Compound & Space group & Case & Functional & Superconducting Tc within the isotropic approximation to Eliashberg theory [K] & measured \\
\hline
cubic antiperovskite NNi3Zn & - & - & isotropic Eliashberg theory in PBEsol & 11.2 & superconducting temperature 3 K (perovskite, approximate) \\
B2C2Ti2W & R-3m & - & isotropic Eliashberg theory in r2SCAN & 2.4 & - \\
scandium nickel borocarbide & I4/mmm & - & isotropic Eliashberg theory in PBEsol & 12.8 & superconducting temperature 15 K (approximate; metastable phase quenched from high temperature) \\
HfTa5C5 & C2/m & - & isotropic Eliashberg theory in r2SCAN & 1.0 & - \\
ordered YSe0.75S0.25 & I4/mmm & spin-orbit: if heavy & isotropic Eliashberg theory in r2SCAN & 6.7 & - \\
C4OTa3Zr2 & R-3m & - & isotropic Eliashberg theory in r2SCAN & 15.0 & - \\
Nb6PbTe & P4/nmm & - & isotropic Eliashberg theory in r2SCAN & 3.7 & - \\
Tc5Si3 & I4/mcm & - & isotropic Eliashberg theory in PBEsol & 11.7 & - \\
AlC2V3 & P63/mmc & - & isotropic Eliashberg theory in r2SCAN & 0.0 & - \\
C6Na & P2/m & spin-orbit: if heavy & isotropic Eliashberg theory in r2SCAN & 33.9 & - \\
C3Nb2Ti & C2/m & - & isotropic Eliashberg theory in PBEsol & 5.1 & - \\
GeScTe & P4/nmm & - & isotropic Eliashberg theory in r2SCAN & 4.2 & - \\
HfZr2TiPt4 & P1 & - & isotropic Eliashberg theory in PBEsol & 0.0 & - \\